Computed values

o-HfO2 (space group Pca2_1, #29), (La(Hf) + La(Hf)) complex, charge -1, spin 1/2, about C1 symmetry, nucleus: Hf with 7 O at 2.03 to 2.23 Å, 2.23 Å from the atom with the most spin | r2SCAN on HSE06 geometries (remark: this charge is never the stable one; the defect's images may have set the spin's place; the electron may be partly the host's own; the isotropic part lacks core polarization) | isotropic ¹⁷⁷Hf hyperfine coupling a -8.80 MHz | axial ¹⁷⁷Hf hyperfine coupling b (A∥ = a + 2b) 0.27 MHz